Calculated properties

[MS2] Tl2FBr (R-3m): orientationally averaged effective hole mass (harmonic average) = 0.386 m_0
[PBEsol] Nb2SbAu9 (P-3m1) (remark: doubtful: a missing or small moment may come from starting with too little spin, or none; without LO-TO splitting): top zone-centre optical mode = 178 cm-1